First-principles data

[LAK + Boltzmann transport with a constant relaxation time] PdAsSe (P213), geometry optimized at the r²SCAN level (remark: the same calculation in r2SCAN missed its lab check on Hall coefficients for a constant mean free path; the mean Hall coefficient's sign depends on the scattering that is assumed): ordinary weak-field Hall coefficient at 295 K (negative if electron-like) = -3.77 ×10⁻¹⁰ m³/C
[LAK + Boltzmann transport with a constant relaxation time] IrLaSi3 (I4mm), geometry optimized at the r²SCAN level (remark: the same calculation in r2SCAN missed its lab check on Hall coefficients for a constant mean free path): ordinary weak-field Hall coefficient at 295 K (negative if electron-like) (field along a) = 1.31 ×10⁻¹⁰ m³/C, ordinary weak-field Hall coefficient at 295 K (negative if electron-like) (field along c) = 2.96 ×10⁻¹⁰ m³/C, ordinary weak-field Hall coefficient at 295 K (negative if electron-like) (averaged over directions) = 1.86 ×10⁻¹⁰ m³/C
[PBEsol + Boltzmann transport with a constant relaxation time] Cu3P (P-3m1), geometry optimized at the r²SCAN level (remark: the same calculation in r2SCAN missed its lab check on Hall coefficients for a constant mean free path; the lattice has imaginary phonons at 295 K in one or more functionals; a component's sign depends on the scattering that is assumed): ordinary weak-field Hall coefficient at 295 K (negative if electron-like) (field along a) = -0.369 ×10⁻¹⁰ m³/C, ordinary weak-field Hall coefficient at 295 K (negative if electron-like) (field along c) = 1.61 ×10⁻¹⁰ m³/C, ordinary weak-field Hall coefficient at 295 K (negative if electron-like) (averaged over directions) = 0.292 ×10⁻¹⁰ m³/C
[HSE06 + Boltzmann transport with a constant mean free path] Sn2ZnLu (P4/nmm), geometry optimized at the r²SCAN level (remark: the same calculation in r2SCAN missed its lab check): ordinary weak-field Hall coefficient at 295 K (negative if electron-like) (field along a) = 3.22 ×10⁻¹⁰ m³/C, ordinary weak-field Hall coefficient at 295 K (negative if electron-like) (field along c) = 2.14 ×10⁻¹⁰ m³/C, ordinary weak-field Hall coefficient at 295 K (negative if electron-like) (averaged over directions) = 2.86 ×10⁻¹⁰ m³/C
[r2SCAN + Boltzmann transport with a constant relaxation time] AlHf2 (I4/mcm), geometry optimized at the r²SCAN level (remark: this method missed its lab check on Hall coefficients for a constant mean free path; so anisotropic that a polycrystal's value can lie far from the mean): ordinary weak-field Hall coefficient at 295 K (negative if electron-like) (field along a) = 1.61 ×10⁻¹⁰ m³/C, ordinary weak-field Hall coefficient at 295 K (negative if electron-like) (field along c) = 6.65 ×10⁻¹⁰ m³/C, ordinary weak-field Hall coefficient at 295 K (negative if electron-like) (averaged over directions) = 3.29 ×10⁻¹⁰ m³/C
[HSE06 + Boltzmann transport with a constant mean free path] In3Rh2Ti3 (P-62m), geometry optimized at the r²SCAN level (remark: the same calculation in r2SCAN missed its lab check; a component's sign depends on the scattering that is assumed; so anisotropic that a polycrystal's value can lie far from the mean): ordinary weak-field Hall coefficient at 295 K (negative if electron-like) (field along a) = -2.67 ×10⁻¹⁰ m³/C, ordinary weak-field Hall coefficient at 295 K (negative if electron-like) (field along c) = -19.7 ×10⁻¹⁰ m³/C, ordinary weak-field Hall coefficient at 295 K (negative if electron-like) (averaged over directions) = -8.36 ×10⁻¹⁰ m³/C
[r2SCAN + Boltzmann transport with a constant mean free path] SnRhLu (P-62m), geometry optimized at the r²SCAN level (remark: this method missed its lab check): ordinary weak-field Hall coefficient at 295 K (negative if electron-like) (field along a) = 1.10 ×10⁻¹⁰ m³/C, ordinary weak-field Hall coefficient at 295 K (negative if electron-like) (field along c) = 7.03 ×10⁻¹⁰ m³/C, ordinary weak-field Hall coefficient at 295 K (negative if electron-like) (averaged over directions) = 3.08 ×10⁻¹⁰ m³/C
[r2SCAN+SOC + Boltzmann transport with a constant relaxation time] ZnZr2 (I4/mmm), geometry optimized at the r²SCAN level (remark: the same calculation in r2SCAN missed its lab check on Hall coefficients for a constant mean free path; the lattice has imaginary phonons at 295 K in one or more functionals): ordinary weak-field Hall coefficient at 295 K (negative if electron-like) (field along a) = -3.04 ×10⁻¹⁰ m³/C, ordinary weak-field Hall coefficient at 295 K (negative if electron-like) (field along c) = -2.78 ×10⁻¹⁰ m³/C, ordinary weak-field Hall coefficient at 295 K (negative if electron-like) (averaged over directions) = -2.96 ×10⁻¹⁰ m³/C
[r2SCAN + Boltzmann transport with a constant mean free path] Pd5Ba (P6/mmm), geometry optimized at the r²SCAN level (remark: this method missed its lab check; a component's sign depends on the scattering that is assumed): ordinary weak-field Hall coefficient at 295 K (negative if electron-like) (field along a) = 0.632 ×10⁻¹⁰ m³/C, ordinary weak-field Hall coefficient at 295 K (negative if electron-like) (field along c) = 3.86 ×10⁻¹⁰ m³/C, ordinary weak-field Hall coefficient at 295 K (negative if electron-like) (averaged over directions) = 1.71 ×10⁻¹⁰ m³/C
[r2SCAN + Boltzmann transport with a constant relaxation time] W2N (I41/amd), geometry optimized at the r²SCAN level (remark: this method missed its lab check on Hall coefficients for a constant mean free path; the lattice has imaginary phonons at 295 K in one or more functionals): ordinary weak-field Hall coefficient at 295 K (negative if electron-like) (field along a) = -2.23 ×10⁻¹⁰ m³/C, ordinary weak-field Hall coefficient at 295 K (negative if electron-like) (field along c) = -1.39 ×10⁻¹⁰ m³/C, ordinary weak-field Hall coefficient at 295 K (negative if electron-like) (averaged over directions) = -1.95 ×10⁻¹⁰ m³/C
[LAK + Boltzmann transport with a constant relaxation time] NiNbTe5 (Cmcm), relaxed using the r2SCAN functional, a the shortest axis and c the longest (remark: the same calculation in r2SCAN missed its lab check on Hall coefficients for a constant mean free path; without dispersion, so weakly bound layers or chains may lie too far apart; a component's sign depends on the scattering that is assumed; so anisotropic that a polycrystal's value can lie far from the mean): ordinary weak-field Hall coefficient at 295 K (negative if electron-like) (field along a) = -29.1 ×10⁻¹⁰ m³/C, ordinary weak-field Hall coefficient at 295 K (negative if electron-like) (field along b) = 5.11 ×10⁻¹⁰ m³/C, ordinary weak-field Hall coefficient at 295 K (negative if electron-like) (field along c) = -1.02 ×10⁻¹⁰ m³/C, ordinary weak-field Hall coefficient at 295 K (negative if electron-like) (averaged over directions) = -8.33 ×10⁻¹⁰ m³/C
[LAK + Boltzmann transport with a constant mean free path] AlB2-type Ga2Ba (P6/mmm), geometry optimized at the r²SCAN level (remark: the same calculation in r2SCAN missed its lab check; the mean Hall coefficient's sign depends on the scattering that is assumed; so anisotropic that a polycrystal's value can lie far from the mean): ordinary weak-field Hall coefficient at 295 K (negative if electron-like) (field along a) = -16.0 ×10⁻¹⁰ m³/C, ordinary weak-field Hall coefficient at 295 K (negative if electron-like) (field along c) = 8.63 ×10⁻¹⁰ m³/C, ordinary weak-field Hall coefficient at 295 K (negative if electron-like) (averaged over directions) = -7.81 ×10⁻¹⁰ m³/C